- aluminum antimonide (AlSb), point defect $\mathrm{Cl_{Sb}}$, q = 0, Cl displaced into an interstitial–vacancy-like geometry, n$_{def}$ = 1 × 10²⁰ cm⁻³: PBEsol (partly with r2SCAN force constants) + T-matrix and Boltzmann transport (remark: the same calculation in r2SCAN missed its lab check; rough, as a distortion around the defect is nearly unstable) thermal conductivity (lattice part, 200 K) 17.3 W m-1 K-1, thermal conductivity (lattice part, 400 K) 10.9 W m-1 K-1, thermal conductivity (lattice part, 600 K) 8.11 W m-1 K-1
- diamond (C), point defect $\mathrm{Na_{i}}$, N$_{defect}$ = 1e20 cm^-3, charge state -1, free-carrier scattering omitted: HSE06 (partly with r2SCAN force constants) + T-matrix and Boltzmann transport (remark: the same calculation in r2SCAN missed its lab check on dopants that give free carriers; from a small supercell, whose images affect the defect strongly) thermal conductivity (lattice part, 200 K) 1160 W m-1 K-1, thermal conductivity (lattice part, 400 K) 445 W m-1 K-1, thermal conductivity (lattice part, 600 K) 367 W m-1 K-1
- 4H-SiC, point defect $\mathrm{Ca_{C}}$, 4H, C(h) site, q = +2, Ca off-center, no phonon–carrier scattering, defect density 1e20 cm⁻³, orientational average: HSE06 (partly with r2SCAN force constants) + T-matrix and Boltzmann transport (remark: the same calculation in r2SCAN missed its lab check on dopants that give free carriers; the defect's scattering is probably a little low; may not be converged in the phonon mesh; rough, as its electronic state depends on the k-points) thermal conductivity (lattice part, 200 K) 234 W m-1 K-1, thermal conductivity (lattice part, 400 K) 113 W m-1 K-1, thermal conductivity (lattice part, 600 K) 80.5 W m-1 K-1
- monoclinic HfO2 (P21/c), interstitial Mg, charge +2, no free-carrier scattering, 1e20 defects/cm³, averaged over directions: r2SCAN + T-matrix and Boltzmann transport (remark: this method missed its lab check on dopants that give free carriers; the defect's scattering is probably a little low; the host's anharmonic force constants fit less well than usual) thermal conductivity (lattice part, 200 K) 15.7 W m-1 K-1, thermal conductivity (lattice part, 400 K) 8.22 W m-1 K-1, thermal conductivity (lattice part, 600 K) 5.77 W m-1 K-1
- beta-Si$_3$N$_4$, point defect $\mathrm{Al_{Si}}$, charge state 0, 1 unpaired electron, defect density 1e20 cm⁻³, isotropic average: r2SCAN + T-matrix and Boltzmann transport (remark: this method missed its lab check; leaves out scattering by the defect's spin or reorientation; this method makes the pure crystal's conductivity far too high; sensitive to a small gap between the defect's levels) thermal conductivity (lattice part, 200 K) 187 W m-1 K-1, thermal conductivity (lattice part, 400 K) 93.1 W m-1 K-1, thermal conductivity (lattice part, 600 K) 62.4 W m-1 K-1
- cubic BAs (F-43m), interstitial W, neutral, 1e20 defects/cm³: HSE06 (partly with r2SCAN force constants) + T-matrix and Boltzmann transport (remark: the same calculation in r2SCAN missed its lab check; from a small supercell, whose images affect the defect strongly) thermal conductivity (lattice part, 200 K) 98.1 W m-1 K-1, thermal conductivity (lattice part, 400 K) 63.9 W m-1 K-1, thermal conductivity (lattice part, 600 K) 52.2 W m-1 K-1
- gallium arsenide (GaAs), point defect $\mathrm{Ta_{Ga}}$, N$_{defect}$ = 1e20 cm^-3, charge state +2, free-carrier scattering omitted: HSE06 (partly with r2SCAN force constants) + T-matrix and Boltzmann transport (remark: the same calculation in r2SCAN missed its lab check on dopants that give free carriers; the defect's scattering is probably a little low; from a small supercell, whose images affect the defect strongly) thermal conductivity (lattice part, 200 K) 27.8 W m-1 K-1, thermal conductivity (lattice part, 400 K) 17.0 W m-1 K-1, thermal conductivity (lattice part, 600 K) 12.5 W m-1 K-1
- zinc-blende GaSb (F-43m), Fe on Ga's site, charge -1, 4 unpaired electrons, no free-carrier scattering, 1e20 defects/cm³: r2SCAN + T-matrix and Boltzmann transport (remark: this method missed its lab check on dopants that give free carriers; the defect's scattering is probably a little low; leaves out scattering by the defect's spin or reorientation) thermal conductivity (lattice part, 200 K) 33.4 W m-1 K-1, thermal conductivity (lattice part, 400 K) 18.3 W m-1 K-1, thermal conductivity (lattice part, 600 K) 12.3 W m-1 K-1